Crystal & Symmetry & Case & Theory & Remark & Result \\
\hline
monoclinic hafnium(IV) oxide & P2$_{1}$/c & tin-copper pair ($\mathrm{Sn_{Hf}}$–$\mathrm{Cu_{i}}$) & r²SCAN & some electrons of Sn_Hf–Cu_i(-3) may be the host's own; the host may rearrange around Sn_Hf–Cu_i(-3) & binding energy E$_{b}$ (($\mathrm{Sn_{Hf}}$-$\mathrm{Cu_{i}}$)′′′ from $\mathrm{Sn_{Hf}}$′′ + $\mathrm{Cu_{i}}$′, energy released on pairing) 0.17 eV \\
m-zirconium(IV) oxide & - & chlorine-oxygen pair ($\mathrm{Cl_{O}}$–$\mathrm{O_{i}}$) & HSE & Cl_O–O_i(+5) has rearranged away from the named sites; the host may rearrange around Cl_O–O_i(+5); Cl_O–O_i(+5) may not be converged; the host may rearrange around Cl_O(+3) & binding energy E$_{b}$ (($\mathrm{Cl_{O}}$-$\mathrm{O_{i}}$)$^{•••••}$ from $\mathrm{Cl_{O}}^{•••}$ + $\mathrm{O_{i}}^{••}$, energy released on pairing) 0.05 eV \\
4H-carborundum & P6$_{3}$mc & scandium-vacancy pair ($\mathrm{Sc_{Si}}$–$\mathrm{Vac_{Si}}$) & r²SCAN & Sc_Si–v_Si(-4) may not be converged; Sc_Si–v_Si can rearrange into a lower defect; v_Si can rearrange into a lower defect & binding energy E$_{b}$ (($\mathrm{Sc_{Si}}$-$\mathrm{Vac_{Si}}$)′′′′ from $\mathrm{Sc_{Si}}$′ + $\mathrm{Vac_{Si}}$′′′, energy released on pairing) -0.95 eV \\
quartz (silicon(IV) oxide) & P3$_{2}$21 & magnesium-magnesium pair ($\mathrm{Mg_{Si}}$–$\mathrm{Mg_{Si}}$) & HSE & Mg_Si–Mg_Si can rearrange into a lower defect; the host may rearrange around Mg_Si(+1); a lower state of Mg_Si(+1) may be missing & binding energy E$_{b}$ (Fermi level at the valence band maximum, energy released on pairing) 1.79 eV \\
ordered Hf$_{0.5}$Zr$_{0.5}$O$_{2}$ & Pc & yttrium-yttrium pair ($\mathrm{Y_{Hf}}$–$\mathrm{Y_{Zr}}$), ordered alloy phase & HSE & the host may rearrange around Y_Hf–Y_Zr(+2); the host may rearrange around Y_Hf(+1); the host may rearrange around Y_Zr(+1) & binding energy E$_{b}$ (($\mathrm{Y_{Hf}}$-$\mathrm{Y_{Zr}}$)$^{••}$ from $\mathrm{Y_{Hf}}^{•}$ + $\mathrm{Y_{Zr}}^{•}$, energy released on pairing) 0.62 eV \\
beta-gallium sesquioxide & - & carbon-zirconium pair ($\mathrm{C_{O}}$–$\mathrm{Zr_{Ga}}$) & r²SCAN & - & binding energy E$_{b}$ (($\mathrm{C_{O}}$-$\mathrm{Zr_{Ga}}$)$^{•}$ from $\mathrm{C_{O}}^{×}$ + $\mathrm{Zr_{Ga}}^{•}$, energy released on pairing) -0.39 eV; binding energy E$_{b}$ (($\mathrm{C_{O}}$-$\mathrm{Zr_{Ga}}$)′ from $\mathrm{C_{O}}$′′ + $\mathrm{Zr_{Ga}}^{•}$, energy released on pairing) 0.72 eV \\
θ-aluminum(III) oxide & - & silicon-vacancy pair ($\mathrm{Si_{Al}}$–$\mathrm{Vac_{Al}}$) & HSE & the host may rearrange around Si_Al–v_Al(0) & binding energy E$_{b}$ (neutral pair from neutral constituents, energy released on pairing) 5.46 eV \\
wurtzite gallium mononitride & - & scandium-gallium pair ($\mathrm{Sc_{Ga}}$–$\mathrm{Ga_{i}}$) & HSE & Sc_Ga–Ga_i(+3) has rearranged away from the named sites & binding energy E$_{b}$ (($\mathrm{Sc_{Ga}}$-$\mathrm{Ga_{i}}$)$^{•••}$ from $\mathrm{Sc_{Ga}}^{×}$ + $\mathrm{Ga_{i}}^{•••}$, energy released on pairing) 1.38 eV \\